Computed values

1. F diffusion along the Σ11 (113)[1-10] symmetric tilt grain boundary in bcc Mo: r2SCAN meta-GGA (remark: this method missed its lab check) energy penalty for substitutional occupancy by F relative to its most stable state there 0.64 eV, energy of interstitial F above the most favourable F configuration there 0.00 eV